Simulation summary

We ran DFT-HSE06 on a (1 0 0) slab of Ca6ZnGa (I4/mmm, No. 139) (10.5-Å-thick slab) and found that its theoretical band-gap energy is 0.00 eV.
When SrNi2Ge2 (I4/mmm, No. 139) is calculated with HISS, the theoretical band-gap energy is 0.00 eV. As measured, SrNi2Ge2 (I4/mmm) has a band gap of 0 eV (ThCr2Si2 type, a metal, no gap).
When a sheet of InGa2Te2Se (Cm) (1 layer) is calculated with HSE06+D3, the theoretical band-gap energy is 2.09 eV.
When a (1 0 0) slab of WCoPt2 (I4/mmm, No. 139) (3.8-Å-thick slab) is calculated with DFT-HSE06, the theoretical band-gap energy is 0.00 eV.